First-principles data

According to DFT-PBEsol, ringwoodite (magnesium orthosilicate) (-2.4% uniaxial strain parallel to [110]) has a density of 3.594 g/cm³, a mean distance to the nearest neighbour of 1.776 Å, a shortest distance from Mg to its first shell of neighbours of 2.037 Å, a longest distance from Mg to its first shell of neighbours of 2.080 Å and a mean transverse strain of 0.560 %. When unstrained Mg2SiO4 (γ, Fd-3m) is measured, the density is 3.549 g/cm³ (298 K).
At the DFT-PBEsol level, hexagonal WSi (P-6m2, No. 187) shows a density of 11.98 g/cm³, a mean distance to the nearest neighbour of 2.509 Å, a lattice constant a of 3.111 Å, a lattice constant c of 3.505 Å and a mean distance from the Si site to its 6 nearest neighbours of 2.509 Å.
At the rev-vdW-DF2 level, rhombohedral PbSrPI (R3m, No. 160) shows a density of 5.680 g/cm³, a mean distance to the nearest neighbour of 3.022 Å, a lattice constant a of 4.331 Å, a lattice constant c of 24.44 Å and a mean distance from the P site to its 6 nearest neighbours of 2.951 Å.
According to PBE+D3(BJ), trigonal VW<sub>3</sub>SSe<sub>7</sub> (P3m1, No. 156) has a density of 8.482 g/cm³, a mean distance to the nearest neighbour of 2.500 Å, a lattice constant a of 3.265 Å, a lattice constant c of 25.18 Å and a mean distance from the V site to its 6 nearest neighbours of 2.473 Å.